Computed values

compound & case & theory & remark & Ea relative to separately adsorbed reactants [eV] \\
\hline
AlH3I* + Cu* → AlH2I* + CuH* step on Al/Cu-terminated η2-phase CuAl(001) in the b < c < a axis setting & - & RPBE//rev-vdW-DF2 & the saddle is only one stage's, and another may be higher; DFT didn't follow the whole path & 0.71 \\
reaction Ru(EtCp)(dmpd)* + O* → Ru(dmpd)* + cyclo[C(CH2CH3)CHCH(O)CHCH]* on Ru(10-11) & dmpd: 2,4-dimethylpentadienyl & rev-vdW-DF2 & this method missed its lab check; only an estimate, as no saddle converged & 1.43 \\
C2H5* + O* -> C2H4* + OH* on Ir (100) & - & rev-vdW-DF2 & this method missed its lab check; a lower path, on which other bonds change too, may exist & 0.70 \\
surface reaction Hf(NH2)I3* + H* ⟶ Hf(NH2)I2* + HI* on the Hf/N-terminated HfN(100) slab & - & RPBE//rev-vdW-DF2 & freeing the products takes more than this barrier; a reactant or product has no intact minimum & 2.76 \\
surface reaction of adsorbed Si2H6 with adsorbed Cl, giving adsorbed SiH3SiH2 and HCl, on Si-terminated tetragonal MoSi2(112) carrying 8.1 pre-adsorbed Cl per nm² & slab area 1.24 × 10⁻¹⁴ cm² per cell & optB88-vdW//rev-vdW-DF2 & the same calculation in rev-vdW-DF2 missed its lab check on clean surfaces' barriers; the surface itself rearranges; the layer has a lower arrangement that the search missed; the barrier may be too high, as the path starts above the reactants' lowest state; the layer rearranges into a higher form than its reference, and a lower one may exist; may include a further rebuilding of the surface & 2.12 \\
reaction Ru(Me-amd)2(CO)2* + H* → Ru(Me-amd)(CO)2* + HMe-amd* on Al/Ru-terminated RuAl(110) & HMe-amd: N,N'-dimethylacetamidine, Me-amd: N,N'-dimethylacetamidinate & r²SCAN+rVV10//rev-vdW-DF2 & the same calculation in rev-vdW-DF2 missed its lab check; only an estimate, as no saddle converged; the slab's lower magnetic state isn't used & 1.28 \\
surface reaction of adsorbed Si2H6 with adsorbed Cl, giving adsorbed SiH3SiH2 and HCl, on Si-terminated tetragonal WSi2(112) carrying 8.0 pre-adsorbed Cl per nm² & slab area 1.24 × 10⁻¹⁴ cm² per cell & r²SCAN+rVV10//rev-vdW-DF2 & the same calculation in rev-vdW-DF2 missed its lab check on clean surfaces' barriers; the surface itself rearranges; the layer rearranges into a lower form than its reference; the layer has a lower arrangement that the search missed; the barrier may be too high, as the path starts above the reactants' lowest state; the layer rearranges into a higher form than its reference, and a lower one may exist; may include a further rebuilding of the surface & 2.19 \\
cyclo[CH(O)CH2CH2CHCHCH2CH2CH](ads) + O(ads) → cyclo[C(O)CH2CH2CHCHCH2CH2CH](ads) + OH(ads) on Pt(111) & - & rev-vdW-DF2 & this method missed its lab check & 1.49 \\
cyclo[C(CH2O)CHCHCHCH](ads) + O(ads) → cyclo[C(CHO)CHCHCHCH](ads) + OH(ads) on Rh(100) & - & optB88-vdW//rev-vdW-DF2 & the same calculation in rev-vdW-DF2 missed its lab check & 1.25 \\
MoF2* + H* -> MoF* + HF* on Mo (321) & - & RPBE//rev-vdW-DF2 & - & 1.86 \\
SiH4* + Br* → SiH3* + HBr* on ScSi(010) (axes c < a < b) with mixed Sc/Si termination & - & RPBE//rev-vdW-DF2 & - & 2.63 \\
reaction TiCl4* + Al* → TiCl3* + AlCl* on Al-terminated γ-TiAl(110) precovered with 17.5 Al per nm² & slab area 1.37 × 10⁻¹⁴ cm² per cell & r²SCAN+rVV10//rev-vdW-DF2 & the same calculation in rev-vdW-DF2 missed its lab check on clean surfaces' barriers; the energy of spin polarization is rev-vdW-DF2's; the barrier may be too low, as DFT didn't follow the whole path; DFT didn't follow the whole path; the slab's lower magnetic state isn't used & 0.40 \\
the reaction Mo((CH3)3CN)2(N(CH3)2)2* + H* → Mo((CH3)3CN)2(N(CH3)2)* + HN(CH3)2* on Si-terminated Mo3Si(110) & - & RPBE//rev-vdW-DF2 & a lower path, on which other bonds change too, may exist & 0.80 \\
the reaction TiCp2* + H* → Ti(Cp)* + CpH* on Si/Ti-terminated C54-TiSi2(131) (axes a < b < c) & - & RPBE//rev-vdW-DF2 & an adsorbate's ring lies on the surface, and has nearly left its metal; only an estimate, as no saddle converged & 1.79 \\
reaction ZrBr4* + AlH3* → AlH3Br* + ZrBr3* on Al-terminated D023-ZrAl3(110) & - & optB88-vdW//rev-vdW-DF2 & the same calculation in rev-vdW-DF2 missed its lab check; the barrier may be too low, as DFT didn't follow the whole path; a much lower path may exist & 1.50 \\
reaction HfCp2* + H* → Hf(Cp)* + CpH* on Si-terminated HfSi(210) (axes b < c < a) & - & rev-vdW-DF2 & this method missed its lab check; the saddle is only one stage's, and another may be higher; a lower path, on which other bonds change too, may exist; DFT didn't follow the whole path & 1.47 \\
reaction Cu(iPr-amd)* + H* → Cu* + HiPr-amd* on Al/Cu-terminated θ-CuAl2(101) & HiPr-amd: N,N'-diisopropylacetamidine, iPr-amd: N,N'-diisopropylacetamidinate & r²SCAN+rVV10//rev-vdW-DF2 & the same calculation in rev-vdW-DF2 missed its lab check & 1.62 \\
reaction Co(iPr-amd)* + H* → Co* + HiPr-amd* on Co/Si-terminated CoSi2(110) & HiPr-amd: N,N'-diisopropylacetamidine, iPr-amd: N,N'-diisopropylacetamidinate & RPBE//rev-vdW-DF2 & - & 1.01 \\
reaction Ni(tmeda)Cl2* + H* → Ni(tmeda)Cl* + HCl* on Al-terminated Ni2Al3(10-11) & tmeda: tetramethylethylenediamine & RPBE//rev-vdW-DF2 & the path may rise further; only an estimate, as no saddle converged & 2.60 \\
elementary step Si3H8(ads) + F(ads) → SiH3SiH2SiH2(ads) + HF(ads) on Si-terminated NbSi2(10-12) at a precoverage of 16.3 F nm⁻² & slab area 1.53 × 10⁻¹⁴ cm² per cell & RPBE//rev-vdW-DF2 & the surface itself rearranges; the layer rearranges into a lower form than its reference; it may split as it lands; the layer rearranges into a higher form than its reference, and a lower one may exist; the layer has a lower arrangement that the search missed; may include a further rebuilding of the surface & 1.94 \\